Calculated properties

With r2SCAN+rVV10, we obtain for a freestanding HfO2 membrane with (110) faces and 8 cation layers, derived from the monoclinic P21/c polymorph (surface cell: 1 × 2, adsorbates: none) (remark: not checked against measurements) a mean bond length in cation layer 1 (counted from the surface, mean of both faces) of 2.063 Å, a mean bond length in cation layer 2 (counted from the surface, mean of both faces) of 2.121 Å, a mean bond length in cation layer 3 (counted from the surface, mean of both faces) of 2.117 Å and a mean bond length in cation layer 4 (counted from the surface, mean of both faces) of 2.123 Å.
Calculations on a polar o-phase (Pca21) Hf0.5Zr0.5O2 (011) film with 12 layers of metal ions and vacuum on both sides (spontaneous polarization along c, Hf/Zr/Hf/Zr plane sequence, 1 OH⁻/37 Å² added to the + face, 1 H⁺/37 Å² to the − face) with r2SCAN+rVV10 (remark: not checked against measurements) yield a mean bond length in cation layer 1 (counted from the polarization's positive face) of 2.083 Å, a mean bond length in cation layer 2 (counted from the polarization's positive face) of 2.134 Å, a mean bond length in cation layer 3 (counted from the polarization's positive face) of 2.143 Å, a mean bond length in cation layer 4 (counted from the polarization's positive face) of 2.140 Å, a mean bond length in cation layer 5 (counted from the polarization's positive face) of 2.140 Å and a mean bond length in cation layer 6 (counted from the polarization's positive face) of 2.139 Å.
With r2SCAN+rVV10, we obtain for a free-standing (010) film of 6 cation layers cut from monoclinic (P21/c) ZrO2 (with 1 × (O replaced by 2 F) on each face per 27 Å² cell) (remark: not checked against measurements) a mean bond length in cation layer 1 (counted from the surface, mean of both faces) of 2.099 Å, a mean bond length in cation layer 2 (counted from the surface, mean of both faces) of 2.140 Å and a mean bond length in cation layer 3 (counted from the surface, mean of both faces) of 2.144 Å.